Computed values

- alpha-CoI2 in P-3m1: r²SCAN+rVV10 heat of formation -0.24 eV per atom; vs experiment: formation enthalpy = -86 kJ/mol (298 K)
- Sr2Hf7O16 in R-3: r²SCAN0 heat of formation -3.80 eV per atom